When a top Sc atom (originally bonded to 5 O) carrying 1 CH3COO (the surface has 1 H on its O atoms) on bare bixbyite Sc2O3(111) (1.67 nm² cell) is calculated with r²SCAN+rVV10 (remark: a state may be metastable), the Bader charge of the Sc atom is 2.12 e, the total Bader charge of the ligands is -0.80 e, the outward displacement of the Sc atom is 0.14 Å, the length of the Sc atom's shortest bond to the surface is 2.02 Å and the number of the Sc atom's remaining bonds to the surface is 5.